Task: estimate the an optimally tuned hybrid (PBE-based, with a spin-orbit correction) result for wolframite-type scandium tantalate [P2/c].
Answer: calculated excess of the least direct gap over the band gap, by the optimally tuned hybrid 0.00 eV

Task: estimate the an optimally tuned hybrid (PBE-based, with a spin-orbit correction) result for AlGeTe3 [P-31m].
Answer: calculated excess of the least direct gap over the band gap, by the optimally tuned hybrid 0.05 eV

Q: What does an optimally tuned hybrid (PBE-based, with a spin-orbit correction) give for tetragonal LaCuOSe (lanthanum copper oxyselenide) [P4/nmm]?
A: The calculated excess of the least direct gap over the band gap, by the optimally tuned hybrid is 0.00 eV.